Formula	Case	Functional	Remark	Energy of the transition state relative to the gas-phase reactant [eV]
reaction Ir(CH2CHCHCH2)(Cp)* → Ir(CH2CHCHCH2)* + (Cp)* on Ir(211) precovered with 7.7 CO per nm²	simulation cell of 1.82 nm² in the surface plane	RPBE//rev-vdW-DF2	the barrier may be too high, as the path starts above the reactants' lowest state; DFT didn't follow the whole path	3.55